crystal & space group & theory & remark & top zone-centre optical mode [cm⁻¹] \\
\hline
trigonal Ni5Bi3In4 & P3m1, no. 156 & PET-OMat-S (machine-learned potential) & without LO-TO splitting & 238 \\